crystal & system & functional & remark & distance from Ir to its nearest atom [Å] \\
\hline
interstitial Ir in amorphous Zr2Al2O7 & charge state +2, ground-state site in each structural model, averaged over models & DFT (r2SCAN) & this method missed its lab check; a learned potential made the glass & 1.96 \\
interstitial Ir in amorphous Y2O3 & charge state +3, ground-state site in each structural model, averaged over models & DFT (r2SCAN) & this method missed its lab check; a learned potential made the glass & 1.98 \\
an extra Ir atom in amorphous GeO2 & charge -1, mean over cells' lowest sites & DFT (r2SCAN) & this method missed its lab check; a learned potential made the glass & 2.00 \\
an extra Ir atom in amorphous TiSi2O6 & charge +1, mean over cells' lowest sites & DFT (r2SCAN) & this method missed its lab check; a learned potential made the glass & 1.99 \\
interstitial Ir in amorphous Hf2Si2O5N2 & charge state 0, ground-state site in each structural model, averaged over models & DFT (r2SCAN) & this method missed its lab check; a learned potential made the glass & 2.07 \\